Calculated properties

hydrogen-passivated Ge(100)-2×1 surface with one hydrogen atom on each dimer atom, etch step (*Ge)2(*GeH)GeH + F2(g) → (*Ge)(*GeH)GeHF + *GeF (F2 breaking the Ge-Ge back bond), cell area 1.28 nm² by r²SCAN+rVV10 → r(Ge–F) of the shorter new bond in the product 1.76 angstrom, new Ge–F bond length in the final state, longer of the two 1.80 angstrom